Simulation summary

- tetragonal IrLa2Ni3P4 (space group P-4m2): r2SCAN resistivity times mean free path along worst axis 37.9 ×10⁻¹⁶ Ω m², spin polarisation of current 28 %
- Y2HfPd9 (space group P4/mmm): r2SCAN resistivity times mean free path along worst axis 23.9 ×10⁻¹⁶ Ω m²
- Sc3NiIn5 (space group P-62m): r2SCAN resistivity times mean free path along worst axis 36.8 ×10⁻¹⁶ Ω m²
- hexagonal Al3NiSc2 (space group P6_3/mmc): r2SCAN resistivity times mean free path along worst axis 24.4 ×10⁻¹⁶ Ω m², spin polarisation of current 50 %
- monoclinic Bi2Pd8Si (space group C2/m): r2SCAN resistivity times mean free path along worst axis 27.1 ×10⁻¹⁶ Ω m²
- tetragonal Co4Mn3Sb (space group I4/mmm): r2SCAN resistivity times mean free path along worst axis 21.6 ×10⁻¹⁶ Ω m², spin polarisation of current 100 %
- trigonal Ba3Bi2InO9 (space group P-3m1): r2SCAN resistivity times mean free path along worst axis 143 ×10⁻¹⁶ Ω m²
- tetragonal Bi2Cu2O4SrTe2 (space group I4/mmm): r2SCAN+rVV10 resistivity times mean free path along worst axis 177 ×10⁻¹⁶ Ω m²
- La2Co2SnSi (space group P4mm): r2SCAN resistivity times mean free path along worst axis 72.1 ×10⁻¹⁶ Ω m², spin polarisation of current 21 %
- Sc6VO12 (space group R-3): r2SCAN resistivity times mean free path along worst axis 55.6 ×10⁻¹⁶ Ω m², spin polarisation of current -96 %
- orthorhombic ordered Mg2.5Zn0.5Pd (space group Pbam): r2SCAN resistivity times mean free path along worst axis 14.0 ×10⁻¹⁶ Ω m²
- orthorhombic CaIrLa (space group Pnma): r2SCAN resistivity times mean free path along worst axis 79.6 ×10⁻¹⁶ Ω m²
- orthorhombic Co3Hf2Si4 (space group Cmce): r2SCAN resistivity times mean free path along worst axis 29.5 ×10⁻¹⁶ Ω m²
- tetragonal Al2Co3Mg (space group P4/mmm): r2SCAN resistivity times mean free path along worst axis 20.8 ×10⁻¹⁶ Ω m²
- Na2Ni2NpTe4 (space group C2/m): r2SCAN+rVV10 resistivity times mean free path along worst axis 171 ×10⁻¹⁶ Ω m², spin polarisation of current 34 %
- BaVTe3 (space group Cmc21): r2SCAN+rVV10 resistivity times mean free path along worst axis 137 ×10⁻¹⁶ Ω m², spin polarisation of current 8 %
- Zr3Cu2Zn9 (space group Immm): r2SCAN resistivity times mean free path along worst axis 29.6 ×10⁻¹⁶ Ω m²
- orthorhombic Pt5RhTa6 (space group Immm): r2SCAN resistivity times mean free path along worst axis 9.83 ×10⁻¹⁶ Ω m²
- monoclinic La5N6Ta (space group C2/m): r2SCAN resistivity times mean free path along worst axis 24.8 ×10⁻¹⁶ Ω m²
- Ca5Au4Ge (space group P4/mmm): r2SCAN resistivity times mean free path along worst axis 25.7 ×10⁻¹⁶ Ω m²
- tetragonal La8Ti (space group I4/mmm): r2SCAN resistivity times mean free path along worst axis 20.7 ×10⁻¹⁶ Ω m², spin polarisation of current -10 %
- monoclinic S3Sc6Se2 (space group C2/m): r2SCAN resistivity times mean free path along worst axis 44.5 ×10⁻¹⁶ Ω m²
- Sc6Mg5Ga (space group Cmmm): r2SCAN resistivity times mean free path along worst axis 21.6 ×10⁻¹⁶ Ω m², spin polarisation of current -3 %
- tetragonal Co2Ta2Ti5Zn (space group P4/mbm): r2SCAN resistivity times mean free path along worst axis 50.7 ×10⁻¹⁶ Ω m²